At the DFT-r2SCAN level, vacancy-mediated migration of Hf in ScAl [Pm-3m, #221] (occupying the Sc lattice site, associated with a missing Sc atom) (remark: not checked against measurements; the whole cell distorts, so it may depend on the cell's size; activation energies built on it missed their lab check) shows a migration barrier (in all three dimensions) of 1.72 eV and a top of the highest hop in which the guest moves (above the lowest guest-vacancy pair) of 1.72 eV.

At the DFT-HSE06 level, Hf on Ga's site in zinc-blende GaAs [F-43m] (charge 0, spin 1/2, about D2 symmetry, nucleus: As with 4 Ga at 2.44 to 2.46 Å, 6.23 Å from the atom with the most spin, mean of 4 alike) (remark: the isotropic part lacks core polarization; in a test radical the isotropic part was over 25% off the all-electron value) shows an isotropic ⁷⁵As hyperfine coupling a of 13.9 MHz and an axial ⁷⁵As hyperfine coupling b (A∥ = a + 2b) of 1.22 MHz.

At the LAK on r²SCAN geometries level, a Ga atom (bonded to 4 O; 3.26 Å from the defect) at an O vacancy (charge 0; the missing O was bonded to 3 Ga; nearest metals Ga at 1.4 Å, Ga at 1.6 Å, Ga at 2.6 Å, Ga at 3.3 Å and Ga at 3.3 Å) in amorphous Ga-Zn oxide (Ga:Zn = 5:1) (remark: such values missed their lab check; a learned potential made the glass; includes a lasting rearrangement of the glass) shows a quadrupole coupling C_Q of ⁷¹Ga of 25.4 MHz.

According to r²SCAN+rVV10, a free-standing (-111) film of 6 cation layers cut from monoclinic (P21/c) Hf0.5Zr0.5O2 (Hf and Zr in alternate planes, bare, doped with 1 N for O and 1 F for O per 44 Å² cell, dopants in the second cation layer) (remark: not checked against measurements) has a mean number of cations bound to F of 3, a mean bond length of F of 2.200 Å, a mean Bader charge of F of -0.79 e, a mean number of cations bound to N of 4, a mean bond length of N of 2.140 Å and a mean Bader charge of N of -1.68 e.